Task: estimate the DFT-HSE06 result for V_O near the Al2O3/InAs(001) interface (In-terminated InAs) (1.1 Å into the amorphous Al2O3 from interface 2, the lower cation-terminated (001) face of InAs against Al2O3, at a site bonded to 2 Al + 1 In) (remark: one site in one model; shallow levels aren't counted; a lower structure may be missing).
Answer: stable charge across the gap of InAs 2 e